* FeSb3 (Im-3): optB86b-vdW net spin moment 0.2 Bohr magnetons per atom
* cubic RePdAgIn (F-43m), at 4 GPa: DFT (PBE) net spin moment 0.6 Bohr magnetons per atom
* SrNi3VO8 (R-3m): DFT (r2SCAN) net spin moment 0.2 Bohr magnetons per atom
* cubic MoCoSi (F-43m): DFT (PBEsol) net spin moment 0.2 Bohr magnetons per atom
* orthorhombic MoIrCoNi (Pmmm), fixed NbIrCoNi cell: DFT (PBEsol) net spin moment 0.0 Bohr magnetons per atom
* L21 MnAu2Al: DFT (PBE) net spin moment 1.0 Bohr magnetons per atom [experimental value: saturation moment per atom 1.05 μB (L2_1)]
* monoclinic Mn3FeP4O16 (Pm): PBE+U net spin moment 0.0 Bohr magnetons per atom
* trigonal YbMn2SbBi (P3m1), +1.6% [0001] uniaxial strain: DFT (PBEsol) (remark: 4f moments left out) net spin moment 0.0 Bohr magnetons per atom
* cubic MnAu (Pm-3m), fixed MnZn cell: DFT (LDA) net spin moment 1.6 Bohr magnetons per atom
* Ruddlesden–Popper Sr3Fe2O5F2: PBE+U net spin moment 0.0 Bohr magnetons per atom
* bcc Fe, biaxially strained by -3% in the (001) plane: DFT (r2SCAN) net spin moment 2.6 Bohr magnetons per atom [experimental value: unstrained Fe (Im-3m): saturation moment per atom 2.22 μB (from saturation magnetisation)]
* tetragonal Rb3CrF7 (P4/mbm): DFT (r2SCAN) net spin moment 0.2 Bohr magnetons per atom